DFT results

triclinic Ag2MgHgAs2S6 (P1)
functional: DFT (r2SCAN)
V/N: 22.2 Å^3/atom

orthorhombic NiCuAl2 (Imm2), +0.5% axial strain in the [001] direction
functional: DFT-PBEsol
calculated band gap: 0.00 eV

Pb5SSeTe3 (I4mm)
functional: PET-OMAD-S (machine-learned potential)
formation energy from the elements: -0.41 eV per atom

MgZn3O4 (P3m1), +2.4% biaxial strain in the (0001) plane
functional: DFT-PBEsol
lattice parameter a: 3.329 angstrom
unit cell dimension c: 20.16 angstrom
mass density: 4.883 g cm⁻³
average nearest-neighbor distance: 1.991 angstrom
shortest O–neighbor distance in the first coordination shell: 1.984 angstrom
maximum distance from O to its first-shell neighbors: 2.005 angstrom

trigonal InAl2BAs4 (P3m1)
functional: PET-MAD-S 1.6 (machine-learned potential)
stiffness matrix element C44: 33.82 GPa
Poisson's ratio (Hill): 0.272
calculated Vickers hardness (empirical relation): 5.965 GPa
longitudinal acoustic velocity (polycrystalline average): 5.272 km/s
transverse elastic wave velocity in the polycrystal: 2.952 km/s
elastic-constant Debye temperature TD: 349.4 K

Al3TeSeS, 2D sheet
functional: DFT (LDA)
calculated lowest direct band-gap energy E_dir: 1.746 eV

MgCdZn2O4 (Amm2), -0.8% uniaxial strain along [010]
functional: DFT-PBEsol
calculated band gap: 0.67 eV

MoW2 (P-3m1)
functional: DFT-PBEsol
mass density: 16.45 g cm⁻³
average nearest-neighbor distance: 2.725 angstrom
lattice parameter a: 4.454 angstrom
unit cell dimension c: 2.725 angstrom
mean Mo-site bond distance (CN = 8): 2.725 angstrom

orthorhombic V12AlSn3 (Pmmm)
functional: DFT-PBE
lattice parameter a: 4.900 angstrom
cell length b: 4.975 angstrom
unit cell dimension c: 9.819 angstrom

monoclinic FeBi2SnO6 (Cm)
functional: DFT-PBE
remark: not the ground state
electronic DOS in a window of about ±0.2 eV centered on the Fermi energy: 0.182 states/eV per atom
near-EF spin polarization: -74.77 %
highest spin magnetic moment among all atomic sites: 3.275 Bohr magnetons

cubic Se (Pm-3m)
functional: PBE+D3(BJ)
mass density: 6.032 g cm⁻³
average nearest-neighbor distance: 2.791 angstrom
lattice parameter a: 2.791 angstrom
min. NN distance for Se: 2.791 angstrom
observed: Se (grey, P3121): density 4810 kg/m³

GeSb2SeTe3, sheet, -2.4% biaxial strain in its plane
functional: hybrid DFT (HSE06)
remark: doubtful: the step to a band edge, which was taken from another method's bands, may not hold here
IP: 4.97 eV

rhombohedral InTe (R3m)
functional: MACE-MPA-0+D3(BJ) (machine-learned potential)
energy per atom referenced to the C2/m structure: -13.23 meV atom⁻¹

BN, 2D sheet, +1.5% equibiaxial in-plane strain
functional: HSE06@PBE
calculated lowest direct band-gap energy E_dir: 6.011 eV

cubic MoO3 (Pm-3m)
functional: DFT-PBE
K0: 209 GPa

monoclinic ZnNiSi2O6 (C2/c)
functional: PET-OMat-S (machine-learned potential)
K0: 91 GPa

Bi2Te2Se, 2D sheet, in the unit cell of Bi2Te2S
functional: DFT-PBE
remark: doubtful
IP: 5.35 eV

rhombohedral ordered CoSi0.25Ge0.75 (R3)
functional: DFT (r2SCAN)
V/N: 11.6 Å^3/atom

anatase-type SnO2 (I41/amd), -3% uniaxial strain along [110], other dimensions held
functional: DFT-PBEsol
lowest zone-center optical phonon frequency (negative if imaginary): 141.8 cm⁻¹
mean clamped-ion dielectric constant: 4.043
n_avg (long-wavelength limit, mean over directions): 2.011
observed: unstrained SnO2 (rutile, P42/mnm): electronic permittivity 3.92 (low temperature), refractive index 2.006

Sr2RuSnO6 (I4/m), -1.6% uniaxial strain along [001]
functional: SevenNet-0 (machine-learned potential)
strain energy Es: 1.905 meV atom⁻¹
tension-positive uniaxial stress: -2.923 GPa

tetragonal YNbO4 (I-4m2)
functional: MACE-MPA-0 (machine-learned potential)
remark: without LO-TO splitting
top zone-centre optical mode: 635 cm⁻¹
observed: YNbO4 (M fergusonite (monoclinic), C2/c): highest zone-centre phonon 815 cm⁻¹ (powder, Raman-active modes only, Raman spectroscopy)

orthorhombic ordered Sn0.25Si0.75O2 (Immm), -1.5% (010) biaxial strain
functional: DFT-PBEsol
calculated band gap: 3.89 eV

monoclinic Ca2GeO4 (P21/c)
functional: DFT-PBEsol
lowest zone-center optical phonon frequency (negative if imaginary): 59.08 cm⁻¹

cubic V3InN4 (Pm-3m)
functional: MACE-MPA-0 (machine-learned potential)
remark: not the ground state; without LO-TO splitting
top zone-centre optical mode: 552 cm⁻¹